Calculated properties

r²SCAN predicts that GaSb (space group F-43m) (under a constant hydrostatic pressure of 4 GPa, in tension along [100], other stresses relaxed, stress and strain counted from the hydrostatic state) has a distance between the Ga-Sb neighbours that the load stretches most (at 26.5% tensile strain) of 2.744 Å, a distance between the Ga-Sb neighbours that the load stretches most (at 27.5% tensile strain) of 2.750 Å, a distance between the Ga-Sb neighbours that the load stretches most (at 28.7% tensile strain) of 2.755 Å and a distance between the Ga-Sb neighbours that the load stretches most (at 30% tensile strain) of 2.756 Å.